(0001) surface of β-Si₃N₄ with NH₂ and NH coverages of 6.0 and 6.0 nm⁻², N atom (in C4H15HfN4; bonded to H, N and Hf; accepting an H bond from N) of the adsorbed product of the step N-Hf(NMe2)3* + N2H4 → N-Hf(NMe2)2(NHNH2)* + HNMe2 (earlier: Hf(NMe2)4 binds at N-H and loses NMe2 as HNMe2), coverage 0.67 per nm² by PBEsol ΔSCF on r2SCAN+rVV10 geometries (remark: its lab check passed, but had no case like this; the product may have lower forms) → N 1s BE (vs. E_vac of the adsorbate-free surface, one-point calibration to experiment) 402.13 eV, ΔBE(N 1s) vs. the substrate peak 1.58 eV
TiN(111), with a full layer of NH in the places of the next N, surface N atom (bonded to 3 Ti, and to Ti of the adsorbate; level with the adsorbate-free surface's top heavy atom) beside the adsorbed product of the step N-H* + TiCl4 → N-TiCl3* + HCl, coverage 1.08 per nm² by r2SCAN ΔSCF on r2SCAN+rVV10 geometries (remark: its lab check passed, but had no case like this; an idealized termination; the product may have lower forms) → N 1s binding energy (referenced to the Fermi level, calibrated to one measured line) 396.07 eV, ΔBE(N 1s) vs. the substrate peak -1.15 eV, initial-state contribution to the N 1s core-level shift relative to the substrate peak -1.09 eV, final-state contribution to the N 1s core-level shift relative to the substrate peak -0.06 eV
hydroxylated α-cristobalite SiO₂(101) (single silanols, 4.9 OH/nm²), N atom (in C7H15N2, which has no bond to the surface; bonded to H and 2 C; donating an H bond to O; one of 2 alike) of reacted N,N'-dimethyl-2,4-pentanediimine (enamine) (turned into C7H15N2 (with H from the slab, with no bond to the surface)), coverage 0.61 per nm² by PBEsol ΔSCF on r2SCAN+rVV10 geometries (remark: its lab check passed, but had no case like this; other products may be lower) → N 1s BE (vs. E_vac of the adsorbate-free surface, one-point calibration to experiment) 405.18 eV
AlN(10-10), with one F on each top Al and one H on each top N, surface N atom (bonded to 4 Al; 2.5 Å below the surface's top heavy atom; one of 6 alike) by r2SCAN ΔSCF on r2SCAN+rVV10 geometries (remark: its lab check passed, but had no case like this) → N 1s core ionization energy (vacuum-level reference, calibrated using one measured peak) 403.55 eV, ΔBE(N 1s) vs. the substrate peak 0.11 eV, initial-state contribution to the N 1s core-level shift relative to the substrate peak -0.12 eV, final-state contribution to the N 1s core-level shift relative to the substrate peak 0.23 eV